First-principles data

V8MgO20 [Pm]
functional: r²SCAN+U+rVV10
C44: 33.5 GPa
C55: 23.8 GPa
C66: 48.1 GPa
C15: 3.1 GPa
C25: 5.8 GPa
C35: 6.9 GPa

Ca2AuIn3 [Pmm2]
functional: DFT (r2SCAN)
C11: 57.4 GPa
C12: 22.6 GPa
C13: 19.2 GPa
C22: 121 GPa
C23: 44.4 GPa
C33: 127 GPa

Pd7AsP2 [I4/mmm]
functional: DFT (r2SCAN)
C11: 227 GPa
C12: 146 GPa
C13: 127 GPa
C33: 230 GPa
C44: 46.6 GPa
C66: 4.9 GPa

Ni8Y3La [R3m]
functional: DFT (r2SCAN)
C11: 191 GPa
C12: 92.7 GPa
C13: 87.3 GPa
C33: 194 GPa
C44: 41.7 GPa
C14: -8.7 GPa

DyK3Si2O7 [P63/mcm]
functional: DFT (r2SCAN)
C11: 166 GPa
C12: 66.9 GPa
C13: 58.2 GPa
C33: 176 GPa
C44: 48.9 GPa

thortveitite-type Mg2P2O7
functional: DFT (r2SCAN)
C44: 110 GPa
C55: 76.0 GPa
C66: 40.5 GPa
C15: 14.5 GPa
C25: 13.2 GPa
C35: 12.2 GPa

V6Cu11O26 [P-1]
functional: DFT (r2SCAN)
C45: 6.2 GPa
C46: -8.4 GPa
C56: -1.1 GPa

Nb2CoB2 [Immm]
functional: DFT (r2SCAN)
C44: 208 GPa
C55: 211 GPa
C66: 182 GPa

Ru3Nb3Ge2Si [P31m]
functional: DFT (r2SCAN)
C11: 373 GPa
C12: 154 GPa
C13: 167 GPa
C33: 306 GPa
C44: 117 GPa
C15: 12.8 GPa

BiNaO2 [C2/c]
functional: DFT (r2SCAN)
C11: 81.1 GPa
C12: 20.7 GPa
C13: 56.2 GPa
C22: 53.5 GPa
C23: 32.5 GPa
C33: 128 GPa

BaYMn2O6 [C2/m]
functional: r²SCAN+U
C46: 0.3 GPa

AuK3O [Pm-3m]
functional: r²SCAN+rVV10
C11: 53.1 GPa
C12: 8.8 GPa
C44: 9.8 GPa

SnAgPd6 [P4/mmm]
functional: DFT (r2SCAN)
C11: 188 GPa
C12: 140 GPa
C13: 154 GPa
C33: 186 GPa
C44: 72.6 GPa
C66: 46.4 GPa

Cd2HgS3 [Cmc21]
functional: r²SCAN+rVV10
C44: 12.9 GPa
C55: 12.7 GPa
C66: 14.0 GPa

Sn5P6O24 [R-3]
functional: DFT (r2SCAN)
C11: 116 GPa
C12: 16.8 GPa
C13: 59.3 GPa
C33: 175 GPa
C44: 60.5 GPa
C14: -10.0 GPa

CrZnSiO5 [P-1]
functional: r²SCAN+U
C24: 15.0 GPa
C25: 4.1 GPa
C26: -19.4 GPa
C34: -5.7 GPa
C35: -25.0 GPa
C36: -8.4 GPa

Ga2Ba3Sb4 [C2/m]
functional: r²SCAN+rVV10
C11: 62.1 GPa
C12: 21.1 GPa
C13: 17.0 GPa
C22: 56.6 GPa
C23: 35.2 GPa
C33: 55.7 GPa

C14H14O2 [P-1]
functional: r²SCAN+rVV10
C24: 0.0 GPa
C25: 0.9 GPa
C26: 2.2 GPa
C34: 2.3 GPa
C35: -4.0 GPa
C36: -1.5 GPa

BaGeO3 [P-1]
functional: DFT (r2SCAN)
C11: 113 GPa
C12: 37.2 GPa
C13: 49.1 GPa
C22: 114 GPa
C23: 43.4 GPa
C33: 84.6 GPa

ZnMg6Sr2 [C2/m]
functional: DFT (r2SCAN)
C11: 58.1 GPa
C12: 13.8 GPa
C13: 22.3 GPa
C22: 47.5 GPa
C23: 25.8 GPa
C33: 44.9 GPa

Ga12PdLu4 [Im-3m]
functional: DFT (r2SCAN)
C11: 164 GPa
C12: 53.6 GPa
C44: 59.4 GPa

InTeI [P21/c]
functional: r²SCAN+rVV10
C11: 16.4 GPa
C12: 9.0 GPa
C13: 11.4 GPa
C22: 38.2 GPa
C23: 14.2 GPa
C33: 31.4 GPa

AlRu6Zr5 [Immm]
functional: DFT (r2SCAN)
C44: 79.2 GPa
C55: 125 GPa
C66: 78.8 GPa

PdWNb6 [I4/mmm]
functional: DFT (r2SCAN)
C11: 291 GPa
C12: 164 GPa
C13: 148 GPa
C33: 286 GPa
C44: 61.8 GPa
C66: 56.2 GPa